At the HSE06 level, a (100) film of MgZn3O4 (about 11 Å thick, with Cu for the outermost Zn) (remark: doubtful) shows a VBM depth below vacuum of 4.9 eV. At the HSE12 level, S substituting for Te in Al2Se2Te in I41md (1 in 8) shows a computed largest gap near EF of 3.590 eV and a computed HOMO-LUMO energy gap ΔEHL of 3.590 eV. At the rVV10 level, a neutral vacant sulfur site (site 5 of 7) in Mo3TiS7Te in No. 156 (supercell of 36 atoms) shows a DOS near EF (about ±0.4 eV) of 0.321 states/eV per atom, a spin polarisation of the electronic states near the Fermi level of 15.14 %, a net spin magnetisation per cell of 1.801 μB and a maximum local spin moment of 0.402 μB. At the r²SCAN+D3(BJ) level, IrHgCl6 in No. 5 shows a mean interlayer spacing ⟨d⟩ of 5.532 angstrom.